| Compound | Symmetry | System | Method | Remark | Result |
|---|---|---|---|---|---|
| YTaGe | P4/nmm | - | HSE06 | - | density of states within about 0.2 eV of the Fermi energy 0.839 states/eV per atom |
| Au<sub>3</sub>InSb<sub>2</sub> | I4/mmm | (100) surface, t<sub>film</sub> = 4.0 Å | BEEF-vdW | doubtful | density of states within about 0.2 eV of the Fermi energy 0.521 states/eV per atom |
| Cu5Al2 | R-3m | (0001) surface, 14.3 Å film | r2SCAN | - | density of states within about 0.2 eV of the Fermi energy 0.354 states/eV per atom |
| Hf<sub>6</sub>VZn<sub>5</sub> | Cmmm | (010) surface, t<sub>film</sub> = 13.9 Å | r2SCAN | - | density of states within about 0.2 eV of the Fermi energy 0.546 states/eV per atom; electron spin polarization in an energy window around E<sub>F</sub> 14.86 %; maximum spin magnetic moment on a single atom 1.634 Bohr magnetons |
| RhV | Cmmm | (100) surface, t<sub>film</sub> = 8.6 Å | vdW-DF | - | density of states within about 0.2 eV of the Fermi energy 1.192 states/eV per atom |
| CaCoGe<sub>2</sub>Pd | I-4m2 | (100) surface, t<sub>film</sub> = 8.1 Å | r2SCAN | - | density of states within about 0.2 eV of the Fermi energy 0.584 states/eV per atom; electron spin polarization in an energy window around E<sub>F</sub> -6.66 %; maximum spin magnetic moment on a single atom 1.143 Bohr magnetons |
| Ni<sub>3</sub>Ti<sub>5</sub> | P4/mmm | - | HSE06 | - | density of states within about 0.2 eV of the Fermi energy 0.637 states/eV per atom |
| FeNi<sub>6</sub>Pt<sub>2</sub> | C2/m | (001) surface, t<sub>film</sub> = 7.2 Å | HSE06 | doubtful: the cells may be in different spin or electronic states, so their differences needn't come from the stated change | density of states within about 0.2 eV of the Fermi energy 0.220 states/eV per atom; electron spin polarization in an energy window around E<sub>F</sub> 4.63 %; maximum spin magnetic moment on a single atom 3.420 Bohr magnetons |